Ba₆Mg₆AsP₅H₆ (P31m)
functional: vdW-DF-cx
remark: doubtful: it includes the strain energy of another functional's geometry
enthalpy of mixing ΔH_mix from the P3m1 end members BaMgAsH and BaMgPH: 0.435 meV per atom